Calculated properties

Q: What does our DFT code (r2SCAN) give for SiC (polytype 4H, dopant Al, dopant concentration 10^20.5/cm³, growth temp. 1950 °C, anion share 1)?
A: The log10 of the free hole concentration p in cm⁻³ is 20.50, the acceptor binding energy is 0.160 eV and the chemical potential excess over saturation is 0.0705 eV.

Task: estimate the VASP (PBEsol) result for GaAs, doped with 10^15.5 cm⁻³ C, grown at 550 °C with anion share 0.42.
Answer: log10 of the free hole concentration p in cm⁻³ 16.42 and chemical potential excess over saturation 0.778 eV

Task: estimate the VASP (PBEsol with hybrid band edges) result for 10^19.5 cm⁻³ Ga-doped silicon grown at a temperature of 950 °C.
Answer: log10 of the free hole concentration p in cm⁻³ 19.50, base-10 logarithm of the compensating charge per cubic centimeter 14.62 and chemical potential excess over saturation -0.0415 eV

Task: estimate the HSE (33% exact exchange) defect energies in mass action result for AlAs-based alloy (GaAs fraction: 45%, dopant: Be, doping level: 10^19.55/cm³, growth temp.: 900 °C, anion share: 0.7).
Answer: log10 of the free hole concentration p in cm⁻³ 19.53 and chemical potential excess over saturation -0.0147 eV

Q: What does VASP (PBEsol) give for Zn-doped AlSb (10^17.9 cm⁻³) grown at 520 °C with an anion share of 0.5?
A: The log10 of the free hole concentration p in cm⁻³ is 17.81, the base-10 logarithm of the compensating charge per cubic centimeter is 12.4 and the chemical potential excess over saturation is -0.687 eV.

Q: What does our DFT code (r2SCAN) give for a crystal of WS2 with tantalum doping of 10^20.6 per cm³, thermally annealed at 425 °C following 1000 °C growth at anion share 0.75 under hydrogen at 10^−3.5 bar (remark: hydrogen from H2 or its compound with the anion, whichever gives it the lower chemical potential)?
A: The log10 of the free hole concentration p in cm⁻³ is 20.60 and the chemical potential excess over saturation is -0.113 eV.

Task: estimate the VASP (PBEsol with hybrid band edges) result for Mg-doped InP (10^17.1 cm⁻³) grown at 475 °C with an anion share of 0.7.
Answer: log10 of the free hole concentration p in cm⁻³ 16.16, acceptor binding energy 0.0331 eV, base-10 logarithm of the compensating charge per cubic centimeter 16.79 and chemical potential excess over saturation 0.0923 eV

Q: What does HSE (33% exact exchange) defect energies in mass action give for Na-doped SnS (10^18.6 cm⁻³) grown at 400 °C with an anion share of 0.9?
A: The log10 of the free hole concentration p in cm⁻³ is 18.77, the base-10 logarithm of the compensating charge per cubic centimeter is 12.83 and the chemical potential excess over saturation is -0.222 eV.

Task: estimate the VASP (PBEsol) result for boron-doped diamond (C) with [B] = 10^19.6 cm⁻³ grown at 1700 °C.
Answer: log10 of the free hole concentration p in cm⁻³ 18.59, acceptor binding energy 0.253 eV, decimal logarithm of the solubility in atoms per cubic centimetre 20.32 and chemical potential excess over saturation -0.651 eV

Q: What does HSE06 defect energies in mass action give for the 4H polytype of SiC containing 10^20.1 Al atoms/cm³ and 10^19.8 Ge atoms/cm³ as dopants after growth at 2100 °C with anion share 1?
A: The log10 of the free hole concentration p in cm⁻³ is 19.06, the base-10 logarithm of the compensating charge per cubic centimeter is 17.04 and the chemical potential excess over saturation is -0.0855 eV.

Task: estimate the VASP (PBEsol) result for a crystal of GaAs with zinc doping of 10^18.3 per cm³, thermally annealed at 550 °C following 720 °C growth at anion share 0.75 under hydrogen at 10^−1 bar.
Answer: log10 of the free hole concentration p in cm⁻³ 18.30, acceptor binding energy 0.0212 eV, base-10 logarithm of the compensating charge per cubic centimeter 14.55 and chemical potential excess over saturation -0.980 eV

Q: What does VASP (PBEsol with hybrid band edges) give for GaSb, doped with 10^19.95 cm⁻³ Zn, grown at 500 °C with anion share 0.7 and 10^−1 bar of hydrogen, annealed at 400 °C?
A: The log10 of the free hole concentration p in cm⁻³ is 19.95, the base-10 logarithm of the compensating charge per cubic centimeter is 15.78 and the chemical potential excess over saturation is -0.121 eV.

Task: estimate the DFT code (r2SCAN) result for Nb-doped MoSe2 (10^20.55 cm⁻³) grown at 1100 °C with an anion share of 0.7.
Answer: log10 of the free hole concentration p in cm⁻³ 20.55, decimal logarithm of the solubility in atoms per cubic centimetre 21.01 and chemical potential excess over saturation -0.308 eV

Q: What does VASP (PBEsol) give for 10^19.8 cm⁻³ Ga-doped germanium grown at a temperature of 850 °C?
A: The log10 of the free hole concentration p in cm⁻³ is 19.80.

Task: estimate the HSE with exchange set by host (25% Si, 33% Ge) result for 10^19.2 cm⁻³ B-doped silicon grown at a temperature of 1100 °C.
Answer: log10 of the free hole concentration p in cm⁻³ 19.20, acceptor binding energy 0.0283 eV and chemical potential excess over saturation -0.125 eV

Q: What does VASP (PBEsol with hybrid band edges) give for P-doped CdTe (10^16.5 cm⁻³) grown at 450 °C with an anion share of 1?
A: The log10 of the free hole concentration p in cm⁻³ is 16.46, the acceptor binding energy is 0.0498 eV, the base-10 logarithm of the compensating charge per cubic centimeter is 14.93 and the chemical potential excess over saturation is 0.501 eV.